DFT results

## ZrTiSi2 [Pmn21], (110) surface, 9.7 Å film
DFT (LDA) results
density of states N(E) averaged over approximately E$_{F}$ ± 0.2 eV: 0.555 states/eV per atom

## CuPt-ordered Ga2AsSb [R3m]
revPBE results
remark: doubtful
density of states N(E) averaged over approximately E$_{F}$ ± 0.2 eV: 0.020 states/eV per atom

## TiSi, (010) film, about 7 Å thick, with Cu for the outermost Si
DFT-PBEsol results
density of states N(E) averaged over approximately E$_{F}$ ± 0.2 eV: 1.123 states/eV per atom
maximum local spin moment: 0.000 μ_B

## TiWRu$_{2}$ (1 1 0) [P4/mmm], thickness t = 12.5 Å
DFT-PBEsol results
density of states N(E) averaged over approximately E$_{F}$ ± 0.2 eV: 0.842 states/eV per atom

## W, (001) film, about 14 Å thick, with Au for the outermost W
DFT-PBEsol results
density of states N(E) averaged over approximately E$_{F}$ ± 0.2 eV: 0.695 states/eV per atom

## FePdNi [Imm2]
DFT (LDA) results
density of states N(E) averaged over approximately E$_{F}$ ± 0.2 eV: 0.752 states/eV per atom
Fermi-surface average of v$_{F}$: 3.643 10⁵ m/s
spin polarisation in the vicinity of the Fermi level: -56.46 %
maximum local spin moment: 2.821 μ_B

## PtPdMg$_{2}$ (0 1 0) [C2/m], thickness t = 6.0 Å
DFT-PBE results
density of states N(E) averaged over approximately E$_{F}$ ± 0.2 eV: 0.402 states/eV per atom

## TaNbN (1 0 0) [P4/nmm], thickness t = 4.7 Å
DFT-PBEsol results
density of states N(E) averaged over approximately E$_{F}$ ± 0.2 eV: 0.793 states/eV per atom

## α-WP$_{2}$ (1 0 0), thickness t = 3.7 Å
rev-vdW-DF2 results
remark: doubtful
density of states N(E) averaged over approximately E$_{F}$ ± 0.2 eV: 0.433 states/eV per atom

## LiZn$_{3}$ (0001) [P6$_{3}$/mmc], thickness t = 8.7 Å
DFT (LDA) results
density of states N(E) averaged over approximately E$_{F}$ ± 0.2 eV: 0.327 states/eV per atom

## Au [Fm-3m], (111) surface, 14.4 Å film
DFT (r2SCAN) results
density of states N(E) averaged over approximately E$_{F}$ ± 0.2 eV: 0.281 states/eV per atom

## TaW6 [C2/m], (001) surface, 21.1 Å film
DFT-PBEsol results
density of states N(E) averaged over approximately E$_{F}$ ± 0.2 eV: 0.504 states/eV per atom